DFT results

At the r2SCAN+rVV10 level, an F atom (bonded to W; one of 4 alike) of intact adsorbed WF6 on clean amorphous Al2O3 surface (surface coverage 0.90 nm⁻²) (remark: one small patch, and a learned potential made the glass; partly dissociated, with a bond stretched by over 18%; at best metastable, as a reacted form is lower) shows a d_F-W of 1.85 angstrom and a vertical position with respect to the top non-H surface atom prior to adsorption of 1.9 angstrom.
At the r2SCAN+rVV10 level, an F atom (in F6W; bonded to W; one of 4 alike) of reacted WF6 (turned into F6OW (with O from the slab, on Al)) on AlN(10-10), with one OH on each top Al and one H on each top N (coverage 1.08 per nm²) (remark: the surface is metastable, as it has a lower form; other products may be lower) shows a d_F-W of 1.87 angstrom and a vertical position with respect to the top non-H surface atom prior to adsorption of 2.1 angstrom.